Calculated properties

[r2SCAN] Ag8Zn2Ga (001) (No. 12), 12.2 Å thick: WF = 4.12 eV
[r2SCAN] Ta3Pt4 (110) (No. 139), 9.5 Å thick: WF = 4.82 eV